Q: What does scalar-relativistic r2SCAN give for an isolated pair of neutral Ti and Ba atoms (lowest electronic state found, classical scattering by the repulsive part of the potential, Ti striking Ba at rest, by laboratory energy) (remark: not checked against measurements)?
A: The S_n(E = 135 eV) is 244 eV Å², the S_n(E = 405 eV) is 447 eV Å², the S_n(E = 1349 eV) is 766 eV Å² and the S_n(E = 4046 eV) is 1190 eV Å².

Q: What does ωB97X-D3(BJ) give for gaseous MoCl(NCMe)2 (name: bis(acetonitrile)chloromolybdenum)?
A: The Mo partial atomic charge (Hirshfeld) is 0.19 e, the Cl partial atomic charge (Hirshfeld) is -0.40 e, the least positive Hirshfeld charge on one acetonitrile ligand is 0.04 e, the most positive Hirshfeld charge on one acetonitrile ligand is 0.16 e, the spin population (Hirshfeld) of the molybdenum atom is 4.50 and the spin population (Hirshfeld) of the chlorine atom is 0.14.

Task: estimate the r²SCAN result for a Si dangling bond (backed by two Si and one O) near the interface of HfO2/SiO2 on Si(001) (0.5 Å into the Si from interface 4, the lower (001) face of Si against SiO2, total charge 0, reaction: among the atoms of Si-H + HF, a step that breaks Si-H, O-H and Hf-F and forms Si-F, Hf-H and H-H) (remark: one path at one site in one model; a more direct path may be much lower; not checked against measurements).
Answer: energy of the transition state relative to the final state 2.63 eV

Task: estimate the r2SCAN+rVV10 result for a TiO2/ZrO2 superlattice (rutile phase, (100) stacking) (1 and 3 cation planes in turn, stress-free, space group P2, the ideal rutile cell's axes) (remark: not checked against measurements).
Answer: lattice parameter a 4.783 Å, unit cell parameter b 4.779 Å, lattice constant c 3.220 Å, V/f.u. 36.80 Å³ and largest cell-angle deviation Δθ_max from 90° 1.0 °

Task: estimate the PBEsol on HSE06 geometries result for W on the Hf site (WHf) in monoclinic HfO2 (charge +1, spin 1/2, about C1 symmetry, nucleus: O with 1 W at 2.08 Å and 3 Hf at 2.19 to 2.31 Å, 2.08 Å from the atom with the most spin, mean of 2 alike).
Answer: ¹⁷O isotropic hyperfine coupling constant 1.26 MHz, anisotropic ¹⁷O hyperfine coupling constant b (A∥ = a + 2b) -5.57 MHz, e²qQ/h for ¹⁷O -2.44 MHz and site spin magnetisation (Voronoi-cell integration) 0.043 electrons

Task: estimate the LDA on rescaled PBEsol geometries result for the (7 7 -2) face of Ta (space group Im-3m, #229) (unreconstructed, vicinal to (110)) (remark: not checked against measurements).
Answer: work function Φ 4.60 eV

Q: What does B2GP-PLYP-D3(BJ)//ωB97X-D3(BJ) give for the gas-phase dissociative ionization e⁻ + HfCl3(NHtBu) → HfCl3 + NHtBu⁺ (rearranged) + 2 e⁻ (remark: not checked against measurements)?
A: The thermochemical reaction threshold ΔE(0 K) is 9.58 eV.

Q: What does scalar-relativistic ωB97M-V give for a two-atom system of uncharged Ge and Ba in free space (lowest electronic state found, relative to the separate atoms) (remark: not checked against measurements)?
A: The potential energy of interaction with the atoms 1.3 Å apart is 63.30 eV, the potential energy of interaction with the atoms 1.4 Å apart is 43.04 eV, the potential energy of interaction with the atoms 1.5 Å apart is 29.07 eV, the potential energy of interaction with the atoms 1.6 Å apart is 19.45 eV, the potential energy of interaction with the atoms 1.8 Å apart is 8.307 eV and the potential energy of interaction with the atoms 2 Å apart is 3.082 eV.

Task: estimate the r2SCAN on r2SCAN+rVV10 geometries result for a free-standing (010) film of 6 cation layers cut from monoclinic (P21/c) Hf0.5Zr0.5O2 (Hf and Zr in alternate planes, with 3 H2O taken up on each face per 27 Å² cell) (remark: not checked against measurements; some molecules are loosely bound and turn easily; sensitive to the arrangement of H).
Answer: magnitude of the vacuum-level step across the film 0.07 eV

Q: What does RPBE//PBE0-D3(BJ) give for the gas-phase reaction SiCl(CH3)3 → SiCl(CH2)(CH3)2 + H (remark: not checked against measurements)?
A: The heat of reaction, ΔH, at 298 K is 400.6 kJ mol⁻¹.

Q: What does rev-vdW-DF2 give for an adatom of S on free-standing monolayer SnS (puckered) (remark: not checked against measurements)?
A: The binding energy of the free neutral atom to the sheet (positive if bound) is 2.65 eV.

Q: What does ωB97M-V//ωB97X-D3(BJ) give for the GeO + H⁺ dissociation channel of the isolated, rearranged Ge(O)H⁺ ion (remark: not checked against measurements)?
A: The D(0 K) is 8.65 eV.